Computed values

Within r2SCAN, for one domain at 0 K, CaAlSiH (P3m1) is found to have a magnitude of the longitudinal piezoelectric coefficient d$_{33}$ along c of 16.2 pC/N.

CdLi$_2$GeO$_4$ (No. 121) was studied in r2SCAN, for one domain at 0 K, where its magnitude of the longitudinal piezoelectric coefficient d$_{33}$ along c equals 0.0 pC/N.

Bi$_3$NaO$_4$Br$_2$ (No. 38) was studied in r2SCAN, for one domain at 0 K, where its magnitude of the longitudinal piezoelectric coefficient d$_{33}$ along c equals 2.3 pC/N.

Within r2SCAN, for one domain at 0 K, Na$_2$Sr$_2$Ti$_4$VSi$_2$O$_{20}$P (No. 7) is found to have a magnitude of the longitudinal piezoelectric coefficient d$_{33}$ along c of 1.2 pC/N.

PbF2 (Amm2) was studied in r2SCAN, for one domain at 0 K, where its magnitude of the longitudinal piezoelectric coefficient d$_{33}$ along c equals 52.2 pC/N.

InPS$_4$ (No. 7) was studied in r2SCAN+rVV10, for one domain at 0 K, where its magnitude of the longitudinal piezoelectric coefficient d$_{33}$ along c equals 3.6 pC/N.

TiPN3 (Pmc21) was studied in r2SCAN, for one domain at 0 K, where its magnitude of the longitudinal piezoelectric coefficient d$_{33}$ along c equals 4.9 pC/N.

CsGeBrCl$_2$ (No. 144) was studied in r2SCAN+rVV10, for one domain at 0 K, where its magnitude of the longitudinal piezoelectric coefficient d$_{33}$ along c equals 18.1 pC/N.

Within a symmetry test for piezoelectricity, Nb$_3$Rb$_4$SbO$_{12}$ (No. 166) is found to have a magnitude of the longitudinal piezoelectric coefficient d$_{33}$ along c of 0.0 pC/N, a maximum electromechanical coupling coefficient k_t² of 0.0 %, a largest d$_{33}$ over all crystal orientations of 0.0 pC/N, a highest longitudinal piezoelectric stress constant of 0.00 C m⁻², a highest e$_{31}$,f of a substrate-clamped film of 0.00 C m⁻² and a maximum piezoelectric voltage constant g$_{33}$ of 0 mV m/N.

KYC$_2$O$_6$ (No. 149) was studied in r2SCAN, for one domain at 0 K, where its magnitude of the longitudinal piezoelectric coefficient d$_{33}$ along c equals 0.0 pC/N.

Within r2SCAN, for one domain at 0 K, Zn$_3$MgLiP$_3$ (No. 8) is found to have a magnitude of the longitudinal piezoelectric coefficient d$_{33}$ along c of 0.7 pC/N.

ScCuSe$_2$ (No. 156) was studied in PBEsol, for one domain at 0 K, where its magnitude of the longitudinal piezoelectric coefficient d$_{33}$ along c equals 1.3 pC/N.

Within r2SCAN, for one domain at 0 K, Li$_2$HF (No. 26) is found to have a magnitude of the longitudinal piezoelectric coefficient d$_{33}$ along c of 45.3 pC/N.

Within PBEsol, for one domain at 0 K, PtBaNaH$_5$ (No. 44) is found to have a magnitude of the longitudinal piezoelectric coefficient d$_{33}$ along c of 10.8 pC/N.

Within r2SCAN, for one domain at 0 K, Li2CaSiO4 (Pmc21) is found to have a magnitude of the longitudinal piezoelectric coefficient d$_{33}$ along c of 4.9 pC/N.

Within r2SCAN, for one domain at 0 K, OsBaNa$_2$H$_6$ (No. 216) is found to have a magnitude of the longitudinal piezoelectric coefficient d$_{33}$ along c of 0.0 pC/N.

Within r2SCAN, for one domain at 0 K, Li$_2$Ge$_2$O$_5$ (No. 37) is found to have a magnitude of the longitudinal piezoelectric coefficient d$_{33}$ along c of 7.3 pC/N.

GaInN$_2$ (No. 33) was studied in LDA, for one domain at 0 K, where its magnitude of the longitudinal piezoelectric coefficient d$_{33}$ along c equals 5.2 pC/N.

BeTiO3 (R3c) was studied in r2SCAN, for one domain at 0 K, where its magnitude of the longitudinal piezoelectric coefficient d$_{33}$ along c equals 28.9 pC/N.

Within r2SCAN, for one domain at 0 K, SnK$_2$O$_3$ (No. 36) is found to have a magnitude of the longitudinal piezoelectric coefficient d$_{33}$ along c of 4.8 pC/N.

SrGeP$_2$Se$_6$ (No. 4) was studied in r2SCAN+rVV10, for one domain at 0 K, where its magnitude of the longitudinal piezoelectric coefficient d$_{33}$ along c equals 0.0 pC/N.

Within r2SCAN+rVV10, for one domain at 0 K, KAsP$_2$S$_6$ (No. 4) is found to have a magnitude of the longitudinal piezoelectric coefficient d$_{33}$ along c of 0.0 pC/N.

Within r2SCAN, for one domain at 0 K, RbSbSiO$_5$ (No. 33) is found to have a magnitude of the longitudinal piezoelectric coefficient d$_{33}$ along c of 3.1 pC/N.

Within r2SCAN, for one domain at 0 K, VBiSr$_2$O$_6$ (No. 36) is found to have a magnitude of the longitudinal piezoelectric coefficient d$_{33}$ along c of 0.1 pC/N.